4H-silicon carbide, gold at an interstitial site, 4H, charge state 0, S = 1/2, approximately C1 symmetry; r2SCAN on HSE06 geometries (remark: this charge is never the stable one); total spin-up minus spin-down population of the Au atoms 0.01 electrons; total spin-up minus spin-down population of the C atoms 0.39 electrons; total spin-up minus spin-down population of the Si atoms 0.60 electrons
interstitial carbon near the interfaces of SiO2 with the two polar faces of 4H-SiC (model 3), SiO2/4H-SiC interface 2 (C face, (000-1)), 5.4 Å into the 4H-SiC, bonded to 1 C and 2 Si for q = +2, to 4 Si for q = -2; HSE (remark: one site in one model; the defect moves or rebonds away from this site; its depth differs with its charge; this method missed its lab check); thermodynamic transition level ε(-1/-2) relative to the 4H-SiC valence band maximum 2.98 eV; energy of the 4H-SiC CBM above the -1/-2 transition level 0.15 eV; E(-1/-2) − EV, with EV of amorphous SiO2 5.69 eV; E_CBM(a-SiO2) − ε(-1/-2) 1.78 eV
2H-aluminum nitride, aluminum interstitial, total magnetization (μB): 1 for q = +2, 0 for q = +1; DD-r2SCAN (remark: one charge is never the lowest (negative U)); (2+/+) defect level above the top of the valence band 4.13 eV; (2+/+) defect level below the bottom of the conduction band 2.52 eV
CCCCC adsorbed on θ-CuAl2(101) (Al/Cu-terminated); rev-vdW-DF2 (remark: the surface itself rearranges); smallest bond length between C of the adsorbate and Al of the surface 1.94 Å; smallest bond length between C of the adsorbate and Cu of the surface 2.12 Å; longest C-C bond length in the adsorbate 1.38 Å
non-crystalline In–Ga–Zn oxide with [In]:[Ga]:[Zn] = 3:1:1, O atom (bonded to 3 In; 3.61 Å from the defect) at interstitial H (charge +1; as a hydroxyl; nearest metals In at 2.6 Å, Ga at 2.7 Å, In at 2.7 Å, In at 2.9 Å and In at 3.0 Å); r²SCAN (remark: not checked against measurements; a learned potential made the glass; without the cell's charged background, about 0.2 eV higher per unit of positive charge; with the core hole its sign may differ); O 1s BE shift (initial state only) vs. mean O BE of the defect-free film 0.32 eV; defect-induced initial-state shift in the O 1s binding energy of the same atom 0.10 eV
monoclinic HfO2 (space group P21/c), Sr on Hf's site next to interstitial Cu, charge +2, spin 1/2, about C1 symmetry, nucleus: Hf with 7 O at 2.01 to 2.33 Å, 2.08 Å from the atom with the most spin; HSE; spin density integrated over the atom's Voronoi cell -0.014 electrons; Ns↑ − Ns↓ in the atom's PAW sphere -0.001 electrons; spin-up minus spin-down p occupation in the atom's PAW sphere -0.001 electrons; Nd↑ − Nd↓ in the atom's PAW sphere -0.013 electrons
diamond (carbon), platinum on a lattice site, charge -1, spin 3/2, about Td symmetry, nucleus: C with 4 C at 1.54 Å, 4.62 Å from the atom with the most spin, mean of 4 alike; HSE; A_iso(¹³C) 2.25 MHz; dipolar ¹³C hyperfine coupling constant T (A∥ = a_iso + 2T) 0.13 MHz; spin density integrated over the atom's Voronoi cell 0.002 electrons; Ns↑ − Ns↓ in the atom's PAW sphere 0.001 electrons; spin-up minus spin-down p occupation in the atom's PAW sphere 0.001 electrons
surface reaction CF2O_ads → CF2_ads + O_ads on single-crystal Rh(100); harmonic transition-state theory on rev-vdW-DF2 (remark: this method missed its lab check on barriers); log10 of the forward rate coefficient in s⁻¹ at 200 °C 3.9; log10 of the forward rate coefficient in s⁻¹ at 300 °C 5.5; log10 of the forward rate coefficient in s⁻¹ at 400 °C 6.7; log₁₀(k_−1/s⁻¹), reverse step, per site with θ = 1 for each reacting adsorbate, T = 300 °C 3.4; log10 of the probability of reaction per surface impingement from the gas at 300 °C -5.3
α-cristobalite SiO2(101) surface with 4.9 single silanol groups per nm², band of the symmetric C-H stretch of CH3 bonded to N (4 modes per cell) at the reacting site after the step O-SiMe3* + ZrCp(NMe2)3 → O-Zr(C5H5)(NMe2)2* + SiMe3(NMe2) (earlier: SiMe3(NMe2) binds at O-H and loses NMe2 as HNMe2), supercell cross-section 1.6 nm²; r2SCAN+rVV10 (remark: the product may have lower forms); d_avg of the bonds involved in the stretching mode 1.100 Å; longitudinal interatomic force constant (Cartesian IFC) of the bond 27.8 eV/Å²
(2×2)-O/Ru(0001) (0.25 ML, hcp hollow), surface Ru atom (bonded to H, O and 9 Ru; 1.1 Å below the adsorbate-free surface's top heavy atom) beside the adsorbed product of the step MeOH → OMe* + H* (MeOH dissociates at a bond to H), 0.99 nm⁻² coverage; PBEsol ΔSCF on r2SCAN+rVV10 geometries (remark: the product may have lower forms); EB(Ru 3d5/2) (EF = 0, calibrated to one experimental line) 279.99 eV; ΔBE(Ru 3d5/2) vs. the substrate peak 0.00 eV
trinickel silicide (Ni3Si) (space group Pm-3m), random distribution of silicon vacancies, 5.8 per 100 lattice sites, i.e. 23% of the Si sublattice, ferromagnetic initialization; r2SCAN on PBEsol geometries (remark: this functional tends to overestimate metals' moments); density of states at the Fermi level 0.64 states/(eV atom)
H-passivated Ge(110), one H per top Ge, with 0.7 nm⁻² O added by adsorption, reaction 1/2 O2(g) → O(surface), 1.36 nm^2 surface supercell; RPBE//r2SCAN+rVV10 (remark: r2SCAN+rVV10 missed its lab check on metals); mean energy of reaction for building up this coverage from zero -2.27 eV